DFT results

Crystal; Space group; Functional; Wavelength (dip in reflectance) [nm]; Reflectance (dip in reflectance) [%]
tetragonal SrAg₂P₂; #139; DFT (r2SCAN); 400; 34
tetragonal Sr₂CuO₄; #139; DFT (r2SCAN); 550; 31